| compound | space group | system | functional | remark | result | experimental value |
|---|---|---|---|---|---|---|
| tetragonal Sn2HfO4 | P42/mbc | temperature: 900, bands: hse06, carriers: holes, doping: 19 | strained cells' stresses (r²SCAN) | - | longitudinal modulus M passed to AMSET 93 GPa | - |
| zinc blende InSb (110) surface | - | - | r²SCAN+rVV10 | - | ionisation energy 4.7 eV | ionisation energy = 4.77 eV (single crystal, (110) face, 300 K, p-type, 5e14 cm-3, photoelectric emission) |
| rhombohedral CuBiTeSe | R3m | temperature: 300, bands: hse06, doping: 20 | Boltzmann transport at a constant relaxation time (r²SCAN's bands fitted to HSE06's, with spin-orbit coupling) | - | Seebeck coefficient at 300 K and a hole concentration of 10²⁰ cm⁻³ in the constant relaxation time approximation 111 μV/K; conductivity effective mass at a hole concentration of 10²⁰ cm⁻³ and 300 K 0.49 m0; p-type Nv*K* at 300 K and a carrier density of 10²⁰ cm⁻³ 2.4; maximum p-type power factor at 300 K (τ = 10 fs) 7.2 μW/(cm K²); p-type PF_max (best axis, 300 K, τ = 10 fs) 9.8 μW/(cm K²); ratio of the maximum p-type power factor along the best axis to the worst-axis power factor at the same carrier concentration and 300 K 4.8 | - |
| rhombohedral Ta5Bi3K8O24 | R3m | - | HSE06 | - | density 7.00 g/cm³; formation energy with respect to competing phases 34 meV per atom | - |
| tetragonal RuSc6N4 | I4/mmm | - | r2SCAN | - | electrical resistivity of a square nanowire 8 nm wide at 300 K (r2SCAN) 30.0 μΩ-cm | - |
| trigonal Mo3Nb2Ta (01-12) surface | P-3m1 | - | r2SCAN | - | surface energy per unit area 2.8 J m-2 | - |
| Th3GeO8 | P4/nbm | start: r²SCAN, carriers: holes | G0W0@r²SCAN | or more | one-shot GW effective mass of holes in the heaviest direction 50 m0 | - |
| trigonal Bi5Ca (01-11) surface | P-3m1 | - | r2SCAN | perhaps lowered by a distortion | surface energy per unit area 0.2 J m-2 | - |
| orthorhombic NiSr3O4 | Cmcm | - | r²SCAN+rVV10 | - | density 5.52 g/cm³; formation energy with respect to competing phases 124 meV per atom; atomisation energy per atom 5.25 eV/atom | - |
| orthorhombic VScKO4F | Pna21 | - | HSE06 | - | calculated Eg (direct) 5.09 eV | - |
| RbGeI3 | Pna21 | - | r²SCAN+rVV10 | - | density 4.40 g/cm³; formation energy with respect to competing phases 9 meV per atom; atomisation energy per atom 2.73 eV/atom | - |
| monoclinic Ta2Mg5CaO2N6 | Pc | spin-unpolarized | r2SCAN | - | formation energy per atom -1.7 eV/atom | - |